{"formula": "a free-standing (100) film of 6 cation layers cut from polar orthorhombic (Pca21) Hf0.5Zr0.5O2", "case": "polar axis c, Hf and Zr in alternate planes, 1×2 cell, bare, doped with 1 Ge for Hf per 51 Å² cell, dopants in the outermost cation layer at the face with the lower vacuum level before doping", "xc": "r²SCAN+rVV10", "remark": "not checked against measurements; the doped film is only metastable", "mean effective coordination number of Ge": 4.0, "mean bond length of Ge [Å]": 1.795, "mean Bader charge of Ge [e]": 2.40, "mean change in the bond vectors far from the dopants [Å]": 0.01}
{"formula": "Pca2_1 ZrO2 (100) slab in vacuum (6 cation layers)", "case": "polar axis c, 1×2 cell, bare, doped with 1 Ge for Zr per 51 Å² cell, dopants in the outermost cation layer", "xc": "r²SCAN+rVV10", "remark": "not checked against measurements", "mean effective coordination number of Ge": 4.0, "mean bond length of Ge [Å]": 1.797, "mean Bader charge of Ge [e]": 2.39, "mean change in the bond vectors far from the dopants [Å]": 0.01}